First-principles data

Ni3P-type GeTa3 by r2SCAN (remark: without LO-TO splitting) -> top zone-centre optical mode 279 cm^-1
Cu2MnSnTe3S (Cm) by r2SCAN+rVV10 (remark: without LO-TO splitting) -> top zone-centre optical mode 297 cm^-1